First-principles data

compound  space group  case  method  volume [Å³/atom]
NaLi2Zr3Rh3Sn3  Imm2  at 6 GPa  r²SCAN  16.5